Simulation summary

Calculations on a surface Si atom (bonded to O, Si and Ge, and to O of the adsorbate; 1.4 Å below the adsorbate-free surface's top heavy atom) beside reacted hexafluoroacetylacetone (enol) (inserted into a surface Ge-Si bond) on (100) surface of Si0.5Ge0.5 with each dimer capped by OH at silicon and H at germanium, the groups alternating sides along the row (coverage 0.82 per nm²) with r²SCAN+rVV10 (remark: one random arrangement of the alloy; other products may be lower) yield a Si–O bond length of 1.65 Å, a bonded Si–Si distance of 2.36 Å, a Si–Ge bond length of 2.38 Å and a bond length between surface Si and adsorbate O of 1.67 Å.